Simulation summary

When a C atom (in a molecule with no bond to the surface; bonded to 2 H and 2 C; one of 2 alike) of intact adsorbed BuSH on α-cristobalite SiO2(101) with 4.9 single silanols per nm² (coverage 0.61 per nm²) is calculated with r2SCAN on r2SCAN+rVV10 geometries, the ground-state Bader charge of C is 0.01 e, the Bader atomic charge q(C) in the core-hole final state, hole charge counted is -1.08 e, the increase in the adsorbate's Bader electron population with the core hole (an overestimate of the charge transfer) is 0.05 and the range of initial-state C 1s core-level shifts among like atoms (max − min) is 0.19 eV.